r2SCAN+rVV10 on rescaled r2SCAN geometries run on NiSi (#62), S bound to the Si vacancy (remark: not checked against measurements) finished: log₁₀ cv for 50% S trapping at 100 °C (cv in vacancies per host atom) = -58.5, log₁₀ cv for 50% S trapping at 400 °C (cv in vacancies per host atom) = -32.6, log₁₀ cv for 50% S trapping at 800 °C (cv in vacancies per host atom) = -20.6